BaTa3O8 [Cmmm] by r²SCAN => width of the clear window above the lowest plasmon 2.15 eV, width of the hyperbolic range of photon energy 0.26 eV, chroma C* 15, lightness L* 29, redness a* 6, yellowness b* -13
Mg2Pd2GeTe [P-4m2] by r2SCAN+rVV10 => width of the clear window above the lowest plasmon 0.00 eV, width of the hyperbolic range of photon energy 0.00 eV, chroma C* 30, lightness L* 60, redness a* 30, yellowness b* 0.0
K6ThB48 [Pm-3m] by r²SCAN => width of the clear window above the lowest plasmon 0.51 eV, width of the hyperbolic range of photon energy 0.00 eV, chroma C* 27, lightness L* 43, redness a* -17, yellowness b* -20
Sr2LaY2Se4I2 [P3m1] by r2SCAN+rVV10 => width of the clear window above the lowest plasmon 0.00 eV, width of the hyperbolic range of photon energy 0.51 eV, chroma C* 12, lightness L* 34, redness a* 12, yellowness b* 1
Ga2AlO4 [Imma] by r²SCAN => width of the clear window above the lowest plasmon 3.80 eV, width of the hyperbolic range of photon energy 1.16 eV, chroma C* 32, lightness L* 44, redness a* -20, yellowness b* 24
KBa3Bi3SnO12 [R-3m] by r2SCAN+rVV10 => width of the clear window above the lowest plasmon 0.56 eV, width of the hyperbolic range of photon energy 0.00 eV, chroma C* 9, lightness L* 37, redness a* -6, yellowness b* -7
ScOs2Ga [Fm-3m] by r²SCAN => width of the clear window above the lowest plasmon 0.00 eV, width of the hyperbolic range of photon energy 0.00 eV, chroma C* 28, lightness L* 62, redness a* 18, yellowness b* -21
Sr3LaTiNb3O12 [R-3m] by r²SCAN => width of the clear window above the lowest plasmon 2.58 eV, width of the hyperbolic range of photon energy 0.00 eV, chroma C* 73, lightness L* 55, redness a* 35, yellowness b* 65